First-principles data

We ran HSE06 on TiCuZnAl (Pmmm, #47) (remark: doubtful: it relaxed to a cell whose proportions differ from the given one's by over 8%) and found that its formation energy is -0.23 eV/atom.